Simulation summary

Within r2SCAN, CdPbSrO4 (Pmc21, #26) (partner: Pt(111)) is found to have a work of adhesion at the interface with Pt(111) calculated with the r2SCAN functional of 1.19 J/m2, a W_ad/W_coh with Pt(111) (r2SCAN) of 0.35 and a specific interfacial energy in contact with platinum (111) using the r2SCAN functional of 1.54 J/m2.